Calculated properties

compound  symmetry  system  theory  result
ZrSnS₄  P2/m, No. 10  uniaxial strain ε = +1% along [001]  PBE+D3(BJ)  volume 22.4 Å3/atom
Pd₃Nb₂Se₈  Pbam, No. 55  -  r2SCAN  formation energy from the elements -0.73 eV per atom